Calculations on the neutral Mo self-interstitial in molybdenite (MoS<sub>2</sub>) [P6<sub>3</sub>/mmc] (S-rich limit, 24-atom supercell) with revTPSS (remark: doubtful: it includes the strain energy of another functional's geometry) yield a formation enthalpy of 5.24 eV.
Calculations on a neutral Pt monovacancy (next to 12 Pt) in OsPt<sub>4</sub> [R-3m] (Pt-rich limit, 35-atom supercell) with r2SCAN+SOC (remark: doubtful: it includes the strain energy of another functional's geometry) yield a formation enthalpy of 0.89 eV.
With r2SCAN+D4, we obtain for a neutral Sb vacancy in Al2AsSb [P3m1] (36-atom cell, from the pure elements) (remark: doubtful: it includes the strain energy of another functional's geometry) a formation enthalpy of 3.58 eV.
Calculations on a neutral Al vacancy (site 2 of 2) in In3Al2As5 [R3m] (40-atom cell, from the pure elements) with LDA (remark: doubtful: it includes the strain energy of another functional's geometry) yield a formation enthalpy of 3.48 eV.